amorphous Si3N4 with 4.3 NH2 and 4.3 NH per 100 Å² of surface, dicarbonyl(methylcyclopentadienyl)(nitrosyl)molybdenum adsorbed on a full inhibitor layer of acetylacetone (enol) (bound by Hacac + NH2* → C5H7O2* + NH3; 3.4 per nm²), less one molecule per cell,, cell footprint 1.16 nm², gas pressure set to 10 Pa by transition-state theory on HSE06-D3(BJ)//r2SCAN+rVV10 (remark: not checked against measurements; one patch of a glass that a learned potential made; the slab has a lower form; with estimated vibrations) → log10 of the equilibrium fractional coverage by the intact molecule at 250 °C, ignoring reactions -6.7
reaction NH3* + O* → NH2* + OH* on the W(110) surface by r2SCAN+rVV10//rev-vdW-DF2 (remark: the same calculation in rev-vdW-DF2 missed its lab check; a lower minimum lies just before the saddle) → ΔE‡ from the separately adsorbed reactants 1.01 eV
tetragonal (P42/nmc) HfO2 with Al on 12.5% of the cation sites, Ti on 6.25% of the cation sites and compensating vacancies on 3.12% of the O sites, stress-free, one quasi-random Hf26Al4Ti2O62 cell by r2SCAN+rVV10 (remark: the tetragonal cell is distorted, and is tetragonal only on average) → average transverse effective charge Z*T of Al 3.09 e, average transverse effective charge Z*T of Hf 5.16 e, average transverse effective charge Z*T of Ti 4.93 e, average transverse effective charge Z*T of O -2.52 e
Hf4CuSi4 (C2/m), r2SCAN structure, axes b < c < a by HSE06 + Boltzmann transport with a constant mean free path (remark: the same calculation in r2SCAN missed its lab check) → 1/(e·abs(mean RH)) at 295 K 0.916 ×10²² cm⁻³, μH(295 K) per nm of mean free path 3.13 cm2/V·s
adsorbed Rh2 cluster on the basal plane of monolayer 1T-PtSe2, lowest-energy isomer identified, without surface reaction by r2SCAN+rVV10 (remark: this method missed its lab check; rests on an intact structure that is metastable against reacting with the surface) → energy per atom to break the cluster up completely into isolated adatoms on the surface 0.23 eV, adatom detachment energy (one atom, final state an isolated adatom) 0.45 eV, E_f/atom, referenced to the bulk metal 2.62 eV, Eb = (E_slab + n E_atom − E_cluster/slab)/n 3.17 eV
C at the Ru(0001)/β-Si3N4(0001) coincidence interface, energetically preferred interstitial site, solute coverage of one atom per 1.58 nm², surface unit cells matched 25:3, relative rotation 30°, 2.6% and 2.6% strain on Si3N4 by r2SCAN (remark: not checked against measurements; an idealized interface, with no sites tried inside the Si3N4) → E_seg relative to an interstitial site in bulk Ru (negative if bound) -1.25 eV
dissociation of adsorbed cyclo[C(CHCH2)CHCHCHCH] into cyclo[C(CHCH)CHCHCHCH]* and H* on Ir(211) by RPBE//rev-vdW-DF2 (remark: not checked against measurements) → ΔE_rxn (species adsorbed separately) 0.30 eV
MgH + Cl⁺ dissociation channel of isolated MgHCl⁺ by ωB97M-V//ωB97X-D3(BJ) (remark: not checked against measurements) → D(0 K) 7.48 eV